hybrid DFT (HSE06) predicts that Ce3PuN6 [P-1] has a calculated least direct gap of 1.92 eV. r²SCAN+rVV10 predicts that LiPbAuSe2 [No. 13] has a calculated least direct gap of 1.47 eV and a calculated band gap with spin-orbit coupling of 0.48 eV. hybrid DFT (HSE06) gives PbZrF6 [Fm-3m] a calculated least direct gap of 6.93 eV, a calculated band gap with spin-orbit coupling of 6.26 eV and a calculated least direct gap with spin-orbit coupling of 6.26 eV. hybrid DFT (HSE06) gives Fe(C4H4N8)(SCN)2·2H2O [No. 2] a calculated least direct gap of 1.90 eV and a calculated band gap with spin-orbit coupling of 1.84 eV. hybrid DFT (HSE06) gives Na2Mn(SO4)2 [No. 15] a calculated least direct gap of 6.12 eV. hybrid DFT (HSE06) predicts that Na3Sr2WO6 [No. 12] has a calculated least direct gap of 1.86 eV. hybrid DFT (HSE06) gives Cs4Na2BiSb [No. 187] a calculated least direct gap of 0.80 eV, a calculated band gap with spin-orbit coupling of 0.36 eV and a calculated least direct gap with spin-orbit coupling of 0.36 eV. hybrid DFT (HSE06) gives MnIn2F4 [No. 139] a calculated least direct gap of 3.18 eV.